Computed values

With rev-vdW-DF2, we obtain for the activated complex for silicon diffusion into the aluminum-terminated (110) face of Al₃Ti (θ_Si = 1.4 atoms/nm², between the lowest energy minima in the depth ranges 0–2.15 Å and 2.15–5 Å) (remark: the saddle leads to a state with a displaced host atom) a maximum relaxation distance of any host atom of 4.74 angstrom and a host deformation energy of 3.65 eV.
With rev-vdW-DF2, we obtain for the transition state for diffusion of F into the Si-terminated IrSi(011) surface (axes b < a < c, 1.3 F atoms/nm², between its most stable site on the surface and that up to 2.15 Å deep) (remark: the saddle leads to a state with a displaced host atom) a maximum relaxation distance of any host atom of 2.92 angstrom and a host deformation energy of 3.19 eV.
With rev-vdW-DF2, we obtain for the transition state for diffusion of N into the Ru(10-11) surface (the most weakly bound atom of an adsorbed layer of 10.6 N atoms/nm² (7 per cell), with the others left on the surface, between its most stable site on the surface and that up to 2.15 Å deep) (remark: the highest saddle may be that of a move along the surface) a maximum displacement of a substrate atom due to all N atoms in the supercell of 0.27 angstrom and a lattice distortion energy of the host per cell, induced by all N atoms together of 1.67 eV.
With rev-vdW-DF2, we obtain for Ni-terminated δ-Ni₂Si(100) slab with F in a subsurface interstitial position (with b < a < c, 9.6 F/nm² adsorbed layer (5 per cell), its most weakly bound atom at the lowest-energy site at depths up to 2.15 Å, the rest of the layer staying on the surface) (remark: the layer reconstructs the surface, and other reconstructions may be lower; a whole plane shifted sideways, so it may depend on the slab's size) a maximum displacement of a substrate atom due to all F atoms in the supercell of 1.36 angstrom and a lattice distortion energy of the host per cell, induced by all F atoms together of 3.07 eV.
With rev-vdW-DF2, we obtain for interstitial O in the Rh(100) subsurface (O: 1.7 at./nm², strongest-binding site 2.15–4.3 Å deep) a maximum relaxation distance of any host atom of 0.35 angstrom and a host deformation energy of 1.77 eV.
Calculations on atomic O on the Pd(111) surface (the most weakly bound atom of an adsorbed layer of 15.1 O atoms/nm² (9 per cell), with the others left on the surface, most stable site) with rev-vdW-DF2 (remark: metastable, as a structure with a displaced host atom lies over 1 eV lower) yield a maximum displacement of a substrate atom due to all O atoms in the supercell of 0.04 angstrom and a lattice distortion energy of the host per cell, induced by all O atoms together of 0.06 eV.
With rev-vdW-DF2, we obtain for the atomic N adsorbate on the Ti₅Si₃ (0001) facet terminated by both Si and Ti (4.2 N/nm² adlayer (2 per cell), weakest-bound atom in its most stable position, in the presence of the other adatoms) (remark: metastable, as a structure with one of the layer's atoms under the surface lies lower) a maximum displacement of a substrate atom due to all N atoms in the supercell of 0.48 angstrom and a lattice distortion energy of the host per cell, induced by all N atoms together of 0.89 eV.
With rev-vdW-DF2, we obtain for Al-terminated Al₃Ta(110) with subsurface interstitial C (C areal density 1.4 nm⁻², energetically preferred site in the top 2.15 Å of the solid) a maximum relaxation distance of any host atom of 0.27 angstrom and a host deformation energy of 0.43 eV.